DFT results

Q: What does DFT-PBEsol give for a Fe-for-Ni substitution (site 1 of 2) in nickel copper germanide (Ni6CuGe) [#187] (1 in 18)?
A: The density of states within about 0.4 eV of the Fermi level is 1.176 states/eV per atom, the spin polarisation near the Fermi level is -27.81 %, the net spin moment of the cell is 7.288 μB and the largest spin moment on one atom is 2.733 μB.

Task: estimate the DFT-HSE06 result for a Si-for-Al substitution (site 1 of 2) in In4Al2P3As3 [#156] (1 in 8).
Answer: calculated gap between filled and empty levels 0.000 eV